{"compound": "C6N6O3", "space_group": "P2_1/c", "system": "pressure: 6 GPa", "method": "r2SCAN+D3(BJ)", "longest distance from N to its first shell of neighbours [Å]": 1.370, "change in volume [%]": -20.54}
{"compound": "In5N2Sb3", "space_group": "Imm2", "method": "DFT-r2SCAN", "longest distance from N to its first shell of neighbours [Å]": 2.243}
{"compound": "C22H14N2", "space_group": "P2_1/c", "system": "pressure: 4.5 GPa", "method": "r2SCAN+D3(BJ)", "longest distance from N to its first shell of neighbours [Å]": 1.010, "change in volume [%]": -15.13}
{"compound": "C10H6Cl2N2S2", "space_group": "P-1", "system": "pressure: 4 GPa", "method": "r2SCAN+D3(BJ)", "longest distance from N to its first shell of neighbours [Å]": 1.371, "change in volume [%]": -15.76}
{"compound": "C18H4I4N4S4", "space_group": "P-1", "method": "r2SCAN+rVV10", "longest distance from N to its first shell of neighbours [Å]": 1.366}
{"compound": "InB3NP3", "space_group": "Pm", "system": "at 9 GPa", "method": "DFT-r2SCAN", "longest distance from N to its first shell of neighbours [Å]": 1.500, "change in volume [%]": -7.895}
{"compound": "C8H5ClN4", "space_group": "P-1", "system": "at 3 GPa", "method": "r2SCAN+D3(BJ)", "longest distance from N to its first shell of neighbours [Å]": 1.336, "change in volume [%]": -15.34}
{"compound": "C8H4N2Se2", "space_group": "P2_1/c", "system": "pressure: 0.5 GPa", "method": "HSE06+D3", "longest distance from N to its first shell of neighbours [Å]": 1.382, "change in volume [%]": -4.213}
{"compound": "C13H11Br2N2Sb", "space_group": "Cm", "system": "ε_biax = +2% in the (001) plane", "method": "DFT-r2SCAN", "longest distance from N to its first shell of neighbours [Å]": 1.354, "strain normal to the (001) plane [%]": -2.132}
{"compound": "beta-acetonitrile (C2H3N)", "space_group": "Cmc21", "system": "at 2 GPa", "method": "HSE06+D3", "longest distance from N to its first shell of neighbours [Å]": 1.154, "change in volume [%]": -12.68}
{"compound": "InGa2Sc3N6", "space_group": "Amm2", "system": "+2% biaxial strain in the (001) plane", "method": "DFT-r2SCAN", "longest distance from N to its first shell of neighbours [Å]": 2.332, "strain normal to the (001) plane [%]": -2.077}
{"compound": "C8H8BrNO2", "space_group": "P2_1", "system": "pressure: 2 GPa", "method": "r2SCAN+D3(BJ)", "longest distance from N to its first shell of neighbours [Å]": 1.012, "change in volume [%]": -10.80}
{"compound": "C4N5S3", "space_group": "P-1", "system": "pressure: 4 GPa", "method": "r2SCAN+D3(BJ)", "longest distance from N to its first shell of neighbours [Å]": 1.620, "change in volume [%]": -13.45}
{"compound": "CH4N2S", "space_group": "Pmc21", "system": "at 2 GPa", "method": "HSE06+D3", "longest distance from N to its first shell of neighbours [Å]": 1.017, "change in volume [%]": -13.05}
{"compound": "C3H5N9", "space_group": "P-1", "system": "ε_biax = +1% in the (001) plane", "method": "HSE06+D3", "longest distance from N to its first shell of neighbours [Å]": 1.438, "strain normal to the (001) plane [%]": -0.885}
{"compound": "Hf4N3", "space_group": "C2/m", "system": "ε_biax = -1% in the (001) plane", "method": "DFT-r2SCAN", "longest distance from N to its first shell of neighbours [Å]": 2.280, "strain normal to the (001) plane [%]": 0.805}
{"compound": "C12H16CdN2S8", "space_group": "C2/m", "system": "-1.6% biaxial strain in the (010) plane", "method": "r2SCAN+D3(BJ)", "longest distance from N to its first shell of neighbours [Å]": 1.341, "strain normal to the (010) plane [%]": 2.315}
{"compound": "BaMn2NP", "space_group": "Cmcm", "system": "pressure: 7.5 GPa", "method": "DFT-PBEsol", "remark": "not the ground state", "longest distance from N to its first shell of neighbours [Å]": 1.789, "change in volume [%]": -5.271}
{"compound": "C5H8F4N2O", "space_group": "C2/c", "system": "ε_biax = +1.5% in the (001) plane", "method": "r2SCAN+D3(BJ)", "longest distance from N to its first shell of neighbours [Å]": 1.465}